Calculated properties

Calculations on As substituting for Sn in IrSn (P-3m1) (1 in 18) with PBEsol yield a density of electronic states g(E) within roughly 0.4 eV on either side of the Fermi level of 0.411 states/eV per atom.

With BEEF-vdW, we obtain for P substituting for S (site 1 of 6) in WVS3Se (P3m1) (1 in 18) a density of electronic states g(E) within roughly 0.4 eV on either side of the Fermi level of 0.317 states/eV per atom, a degree of spin polarisation around E_F of -30.28 %, a net magnetic moment of the simulation cell (spin only) of 5.625 μB and a highest spin moment of any atom of 0.920 μB.

Calculations on a neutral Zn vacancy (site 2 of 2) in TiVZn6 (P-6m2) (24-atom cell) with PBEsol (remark: doubtful) yield a density of electronic states g(E) within roughly 0.4 eV on either side of the Fermi level of 0.618 states/eV per atom, a degree of spin polarisation around E_F of 4.14 %, a net magnetic moment of the simulation cell (spin only) of 0.764 μB and a highest spin moment of any atom of 1.315 μB.

Calculations on MoNb2TaS8 (P-6m2) with rev-vdW-DF2 yield a density of electronic states g(E) within roughly 0.4 eV on either side of the Fermi level of 0.532 states/eV per atom and a highest spin moment of any atom of 0.000 μB.

Calculations on V_Zr× (site 2 of 2) in Pd12Zr3Sc (P4/mmm) (32 atoms/cell) with r2SCAN yield a density of electronic states g(E) within roughly 0.4 eV on either side of the Fermi level of 0.494 states/eV per atom.

Calculations on a neutral Pd interstitial in Pd2AuSe3 (P-3m1) (36-atom cell) with PBEsol yield a density of electronic states g(E) within roughly 0.4 eV on either side of the Fermi level of 0.363 states/eV per atom.

With PBEsol, we obtain for Zr_Mo in A15 Mo3Ge (1 out of 24) a density of electronic states g(E) within roughly 0.4 eV on either side of the Fermi level of 0.491 states/eV per atom.

With r2SCAN, we obtain for As_P (next to 3 Ti and 3 V) in V3TiC2P2 (P3m1) (1 out of 8) a density of electronic states g(E) within roughly 0.4 eV on either side of the Fermi level of 0.379 states/eV per atom.